{"compound": "TiIrRhIn", "space_group": "#119", "method": "r2SCAN", "DOS near EF (about ±0.2 eV) [states/eV per atom]": 0.285, "average Fermi velocity [10⁵ m/s]": 6.565}
{"compound": "ScPbIO6", "space_group": "P312", "method": "M05", "calculated band gap Eg [eV]": 4.31}
{"compound": "Mn6NiBi2", "space_group": "#189", "system": "-1% biaxial strain in the (10-10) plane", "method": "HSE06", "remark": "doubtful", "magnetic moment [Bohr magnetons per atom]": 0.05}
{"compound": "RbK2Cu3P2", "space_group": "#166", "method": "HSE06", "crystal density [g cm⁻³]": 3.534, "mean nearest-neighbour distance [Å]": 2.704, "lattice constant a [Å]": 5.801, "lattice parameter c [Å]": 20.13, "mean bond length between the P site and its 3 nearest neighbours [Å]": 2.253}